monoclinic HfO2 [No. 14], Ca_Hf–Nb_Hf, charge -2, spin 1/2, about C1 symmetry, nucleus: Nb with 7 O at 1.95 to 2.27 Å, part of the defect and with the most spin by r2SCAN on HSE06 geometries (remark: not checked against measurements) => ⁹³Nb quadrupolar coupling constant (C_Q) -103 MHz